First-principles data

| Formula | Symmetry | Functional | D(E_F) with spin-orbit interaction [per eV per atom] | Atomization energy per atom with SOC [eV atom⁻¹] |
|---|---|---|---|---|
| tetragonal B2 Fe5 Hf2 Nb1 | P4/mbm, tetragonal | r²SCAN | 0.19 | 5.64 |